Simulation summary

Compound, Space group, Case, Theory, Remark, Result
monoclinic BaSr3SnS5 (barium strontium tin sulfide), Cm, -, DFT (r2SCAN), -, mean distance from Sr to its 6 nearest neighbours 3.034 Å; mean distance from Ba to its 6 nearest neighbours 3.115 Å
trigonal CaMg3Al8 intermetallic, P3m1, "Ge at the Al position (Ge_Al) (site 4 of 4), substituted fraction x = 1/24", DFT (r2SCAN), -, density of states within about 0.4 eV of the Fermi level 0.400 states/eV per atom
Y2ScGa2, P4/mbm, "neutral Sc vacancy, 30-atom cell", r²SCAN-L, -, density of states within about 0.4 eV of the Fermi level 0.941 states/eV per atom
rhombohedral Au3AgZn4 intermetallic, R-3m, "(11-20) facet, film thickness 4.4 Å", hybrid DFT (HSE06), doubtful: it includes the strain energy of another functional's geometry, surface energy 0.78 J/m2